Computed values

Q: What does r2SCAN meta-GGA give for orthorhombic magnesium orthotitanate (Mg<sub>2</sub>TiO<sub>4</sub>) (Imma) (-2.4% equibiaxial strain in (010))?
A: The electron effective mass m* is 1.74 mₑ.

Task: estimate the GFN1-xTB (tight binding) result for tetragonal SiGe<sub>7</sub> (P-4m2).
Answer: volume per atom 24.0 Å³ per atom